{"formula": "Zn diffusion along the coincidence interface of Rh(111) with Al-terminated α-Al2O3(0001)", "case": "matched at 3:1 surface cells, rotated by 30°, Al2O3 strained by -2.2% and -2.2%", "xc": "DFT-r2SCAN", "remark": "this method missed its lab check; an idealized interface; the cell's two interfaces act on each other across the thin layer", "Zn_Rh–V_Rh pair migration barrier along [-101] [eV]": 1.58, "Zn_Rh–V_Rh pair migration barrier along [1-21] [eV]": 1.58}